When a tetragonal HfHgLi2F8(110) slab [I-4] is calculated with r2SCAN (remark: may be polar), the surface energy γ is 0.76 J m-2. We ran r2SCAN+rVV10 on the (001) surface of Ca2Ge [Pnma] and found that its surface energy γ is 0.83 J m-2. We ran r2SCAN+rVV10 on the (201) surface of InTe5 [Cm] (remark: perhaps lowered by a distortion) and found that its surface energy γ is 0.32 J m-2. We ran r2SCAN on an orthorhombic ordered Mg0.125Zn0.875InAlO4(102) slab [Fmm2] and found that its surface energy γ is 1.39 J m-2. When an orthorhombic Ga4La3Ge4(114) slab [Immm] is calculated with r2SCAN+rVV10, the surface energy γ is 0.81 J m-2. We ran r2SCAN+rVV10 on the (010) surface of Zn2TaN3 [Cmc21] and found that its surface energy γ is 0.85 J m-2. When the (132) surface of Zn2BeO3 [Imm2] is calculated with r2SCAN+rVV10, the surface energy γ is 1.38 J m-2. When a cubic Zn3Zr3O(311) slab [Fd-3m] is calculated with r2SCAN, the surface energy γ is 1.72 J m-2.